According to r2SCAN, YHf$_5$Zr$_{10}$O$_{29}$Cl [P1, no. 1] has a magnetic moment of 0.00 μB per atom.
According to r²SCAN+rVV10, thorium nitride fluoride [R-3m, no. 166] has a shear modulus of 61 GPa and a Young's modulus of 158 GPa.
At the r2SCAN level, stannous telluride [Pnma, no. 62] (elements: metals) shows an energy of the cheapest swap of two unlike atoms of 2.09 eV.
According to r²SCAN+rVV10, Be4As2O [R-3] has a formation energy of -0.74 eV per atom.